gaseous Cu(NH2)(acac)⁻, singlet, anion of: (acetylacetonato)(amido)copper by ωB97X-D3(BJ) -> vibrational zero-point energy 3.691 eV
aqueous conversion of [MgF(OH)(H2O)4] (distorted octahedral, singlet) to [MgF(OH)(H2O)2] (tetrahedral, singlet), balanced by liquid water by LC-ωPBE-D3(BJ)/SMD//B3LYP-D4 with no outer waters (remark: not checked against measurements) -> ΔG° at 25 °C -10.0 kJ/mol